Calculated properties

When a substitutional Si impurity at the Be site in bromellite (BeO) is calculated with r²SCAN with HSE06 band edges (remark: an unsure finite-size correction; the host's gap may be too narrow), the (2+/0) CTL above the VBM is 6.50 eV and the (2+/0) CTL below the CBM is 3.06 eV.